Calculated properties

At the ωB97M-V/SMD//B3LYP-D4 with no outer waters level, the aqueous [Zn(OH)(H₂O)₅]⁺ ion (octahedral, singlet) shows a Wiberg index W_Zn–OH of 0.23, a smallest Wiberg bond order among the Zn–OH2 bonds of 0.09 and a maximum Zn–OH₂ Wiberg bond index of 0.10.